Computed values

formula; space group; case; functional; remark; result
TaNbAl10; P312; -; PBE; doubtful; electronic DOS in a window of about ±0.4 eV centered on the Fermi energy 0.489 states/eV per atom
LaCu2InO4; No. 12; N at the O position (N_O) (2-fold site), doped with 6.25% nitrogen, biaxially strained by +2% in the ordered crystal's own (001) plane; PBE; -; "net magnetic moment of the simulation cell (spin only) 1 μ_B; highest spin magnetic moment among all atomic sites 0.316 μ_B"
Al3P2As; No. 31; (100) slab, 3.9 Å thick layer; LDA; -; ionisation energy 6.06 eV
MgZnSn2O6; No. 146; Al at the Sn position (Al_Sn) (site 2 of 2), 1-in-8 replacement; PBEsol; doubtful: it includes the strain energy of another functional's geometry; substitution energy -1.48 eV
NiAg; No. 221; (110) slab, 12.7 Å thick layer; MACE-MPA-0 (machine-learned potential); -; surface energy γ 0.90 J m-2
AlIn5P2As3Sb; No. 8; -; PBE; doubtful: it includes the strain energy of another functional's geometry; mixing enthalpy with respect to Cm In6P2As3Sb and Cm Al6P2As3Sb 16.98 meV atom⁻¹
KLaHf2O6; No. 121; (100) slab, 11.4 Å thick layer; r²SCAN; -; ionisation energy 6.15 eV
Fe3Ge; Pm-3m; (111) surface, 4.1 Å film; PBEsol; -; "average nearest-neighbour interatomic distance 2.449 Å; film thickness (nucleus to nucleus) 2.531 Å; minimum interatomic distance 2.411 Å"
high-temperature clinoenstatite (magnesium metasilicate); No. 15; (001) slab, 4.9 Å thick layer; LDA; -; electron affinity χ 2.67 eV
TiCoCu2; Pmmm; (110) surface, 4.3 Å film; revPBE; doubtful; "electronic DOS in a window of about ±0.2 eV centered on the Fermi energy 1.049 states/eV per atom; spin polarisation in the vicinity of the Fermi level -41.60 %; highest spin magnetic moment among all atomic sites 1.028 μ_B"
YScO3; R32; Cl substituting for O (site 1 of 2), 1 in 18; r²SCAN; -; substitution energy 4.47 eV
BiSc2N3; Immm; -; HSE06; -; theoretical electronic band gap 1.17 eV
pyrite-type zinc disulfide; -; (001) slab, 9.0 Å thick layer; PW91; -; ionisation energy 5.18 eV
lithium tetraiodoaluminate; No. 115; -; PBE+D3(BJ); -; "lattice parameter a 4.483 Å; unit-cell edge length c 9.926 Å; D_calc 4.508 g/cm^3; average nearest-neighbour interatomic distance 2.692 Å; mean Al–neighbor distance (4 nearest neighbors) 2.659 Å"
Mo4S5Se3; No. 156; Fe at the Mo position (Fe_Mo) (site 3 of 4), 8.33% Fe doping; LDA; -; theoretical gap between the highest occupied and lowest unoccupied levels 0.000 eV
Pb2Bi2Fe2ZrTiO12; No. 5; -; PBEsol; not the ground state; average electron effective mass 1.43 m₀
Si2CGe; No. 8; (010) slab, 3.4 Å thick layer; LDA; doubtful: it includes the strain energy of another functional's geometry; surface energy γ 0.99 J m-2
Mg5Zn2O7; No. 2; neutral interstitial H atom (H_i), relative to the pure elements, supercell of 28 atoms; MACE-MPA-0 (machine-learned potential); -; formation energy 2.06 eV
NaCl-type barium sulfide; -; neutral interstitial Cu atom (Cu_i), sulfur-rich, 32 atoms/cell; LDA; doubtful: it includes the strain energy of another functional's geometry; formation energy 2.05 eV
PtPdGeSi; Pmn21; (100) surface, 5.4 Å film; SCAN; -; theoretical electronic band gap 0.00 eV
MnCuCdAl; No. 99; (110) slab, 4.0 Å thick layer; LDA; -; net magnetization 0.87 μB per atom
Ni2GeSi; No. 31; (100) slab, 5.0 Å thick layer; PBEsol; -; electron work function 4.62 eV
KAu5; No. 191; Ba at the K position (Ba_K), 1-in-6 replacement; PBE; -; substitution energy -1.41 eV
GeBiSbS4; No. 160; neutral Ge vacancy (V_Ge), 28-atom host supercell; HSE06@PBE; -; "theoretical largest spacing between adjacent energy levels near the Fermi level 0.790 eV; theoretical gap between the highest occupied and lowest unoccupied levels 0.790 eV"